When Ta substituting for Sc (site 3 of 3) in Sc5ZrRu6 (space group C2/m) (1 in 10) is calculated with MACE-MPA-0 (machine-learned potential), the substitution energy is -0.76 eV.
We ran r²SCAN on a substitutional sulfur impurity at the phosphorus site in tetragonal Cu1 In3 P2 Te2 (space group #115) (1 in every 8 substituted) and found that its calculated ε(lowest unoccupied) − ε(highest occupied) is 0.000 eV.
We ran PET-MAD-S 1.6 (machine-learned potential) on Ta substituting for Mo in W3Mo (space group C2/m) (1 in 8) and found that its substitution energy is -0.38 eV.
We ran HISS on the (112̄0) surface plane of rhombohedral Co2 Fe2 Mn3 (space group #166) (film thickness 3.6 Å) and found that its magnetization M is 3.00 μB/atom.
We ran HSE on the (100) surface plane of tetragonal Cu2 Ge1 Mg1 Se4 (space group #121) (film thickness 8.6 Å) and found that its ionization energy is 6.02 eV.
We ran TPSS on neutral antisite iridium on the tantalum sublattice in monoclinic Ir1 O4 Ta1 (space group #12) (48-atom supercell, referenced to the pure elements) (remark: doubtful: it includes the strain energy of another functional's geometry) and found that its E_f is 8.49 eV.
We ran mBEEF on orthorhombic Ba1 O4 Sr1 (space group #47) (remark: doubtful: it includes the strain energy of another functional's geometry) and found that its excess enthalpy over a mechanical mixture of Immm SrO₂ and Immm BaO₂ is 29.44 meV/atom.
We ran HSE on a neutral palladium monovacancy (next to 9 Pd and 3 Ti) in triclinic Pd5 Ti2 (space group #2) (supercell of 28 atoms) and found that its electronic DOS in a window of about ±0.4 eV centered on the Fermi energy is 0.516 states/eV per atom.
When the (101̄0) surface plane of trigonal Ag2 Au1 In1 (space group #164) (film thickness 13.1 Å) is calculated with HSEsol, the calculated band gap is 0.00 eV.
When the (101̄0) surface plane of hexagonal Ba1 Sb1 Tl1 (space group #186) (film thickness 12.6 Å) is calculated with PBEsol+D3, the EA is 2.90 eV.
When Lu substituting for Zr in monoclinic ZrO2 (space group P21/c) (6.25% Lu) is calculated with r²SCAN, the length of lattice vector a is 5.191 angstrom, the lattice parameter b is 5.224 angstrom, the lattice parameter c is 5.339 angstrom, the mean dopant–neighbour distance over the 7 closest atoms is 2.240 angstrom and the relative change in volume per atom is 0.766 %.
We ran r²SCAN on the (110) surface plane of monoclinic As1 N2 S2 Y6 (space group #12) (film thickness 5.3 Å) and found that its calculated band gap is 0.00 eV.